Hf2SnGeO8 [Immm], neutral O interstitial, 36-atom cell, from the pure elements by r²SCAN → defect formation energy 1.58 eV
AlGaAsSb [Pm], neutral Al-on-As antisite (site 2 of 2), 32-atom cell, from the pure elements by MACE-MPA-0 (machine-learned potential) → defect formation energy 1.73 eV